Q: What does r2SCAN, from the optical spectrum give for YPdGa (No. 62)?
A: The plasma frequency ω$_p$ of the free electrons is 3.78 eV.

Task: estimate the Boltzmann equation in r2SCAN+U, with O's mass set to 64 result for La2NiTiO6 (P21/c) (temperature: 300, mass of: O, mass: 64.0) (remark: without scattering by spins).
Answer: Tr(κ$_{ph}$)/3 at T = 300 K from the phonon Boltzmann equation at the r2SCAN+U level, with one atomic species assigned a different mass 3.24 W/m·K, lattice thermal conductivity along the most conductive direction at 300 K from the Boltzmann transport equation (r2SCAN+U, atomic mass of one element changed) 3.51 W/m·K, lowest directional κ$_L$ at 300 K (r2SCAN+U, phonon BTE, one element's mass altered) 3.04 W/m·K, ratio of κ$_{ph}$ in the most conductive direction to that in the least conductive at 300 K with one element assigned a different mass (BTE, r2SCAN with Hubbard U) 1.15, mean lattice thermal conductivity κ$_l$ at 300 K with all elements monoisotopic and one assigned a different mass (Boltzmann transport, r2SCAN with a Hubbard U) 3.25 W/m·K and κ$_{lat}$(300 K) along the a axis from the BTE with r2SCAN+U force constants and mass substitution on one element 3.51 W/m·K

Task: estimate the PBEsol result for Ta$_3$SiC (No. 63).
Answer: phonon-limited resistivity along the most conductive direction at 300 K 22.07 μΩ·cm, maximum-to-minimum directional resistivity ratio 2.49, electron-phonon resistivity at 77 K in the Ziman approximation 5.15 μΩ·cm, phonon-limited temperature coefficient of resistivity α (300 K) 0.391 % per K, electron momentum relaxation time at 300 K (Drude model) 9.4 fs and Drude plasma frequency ω$_p$ from PBEsol 3.86 eV

Q: What does HSE06 give for GdO(NO$_3$) (No. 113)?
A: The formation energy from the elements is -1.62 eV/atom.

Q: What does r2SCAN+rVV10 give for the (001) surface of Cu2CdSiSe4 (I-42m) (remark: may be polar)?
A: The surface energy is 1.23 J m-2.

Q: What does HSE06 give for Cu$_3$TiO$_4$ (No. 10) (remark: with a line 70% as strong at 421 cm⁻¹)?
A: The position of the strongest Raman peak (HSE06) is 802 cm⁻¹.

Q: What does r2SCAN with independent particles and HSEsol's gap, at long wavelengths give for GeTe$_3$ (No. 14) (gap: own, wavelength: 589, thickness: 500)?
A: The static refractive index in the independent-particle approximation is 3.79 and the zero-frequency birefringence at the independent-particle level is 0.689.

Q: What does derived from displacements and Berry phases for the dielectric response (r2SCAN+U) give for Mn$_2$O(BO$_3$) (No. 14)?
A: The lowest IR-active phonon frequency is 108 cm⁻¹.

Task: estimate the r2SCAN result for Sc$_4$AlN$_3$ (No. 194).
Answer: phonon-limited resistivity at 300 K along the most conductive direction (r2SCAN, with any spin-orbit correction) 18.51 μΩ·cm

Q: What does HSE06 give for LiBiSi$_2$O$_6$ (No. 15)?
A: The theoretical E$_{gap}$ is 5.12 eV.

Q: What does r2SCAN+U give for Na3Co3MnO8 (R-3m)?
A: The formation energy from the elements is -1.63 eV/atom.

Task: estimate the r2SCAN result for MgZn3O4 (P3m1).
Answer: formation energy from the elements -1.95 eV/atom